Simulation summary

Fm$\bar{3}$m Ag(100) grown on Cmce LaOS(110), coincidence cell 3; r2SCAN+rVV10 (remark: this method failed a lab check: work of separation); work per unit area to separate the interface into two free surfaces: 0.771 J/m2
I4/mmm SrGa$_{4}$(112) grown on Pm$\bar{3}$m CsAu(110); r2SCAN+rVV10 (remark: this method failed a lab check: work of separation); work per unit area to separate the interface into two free surfaces: 0.844 J/m2